First-principles data

compound, space group, method, result
ScIr₃B₂, P6/mmm, GAM, atomic volume 12.8 Å3/atom
Sc₂SnGeO₇, Cm, sX-LDA, computed band gap 5.18 eV